Computed values

1. Ho3Cu2Ga3 (space group Cmcm): r2SCAN volume per atom 19.6 Å3/atom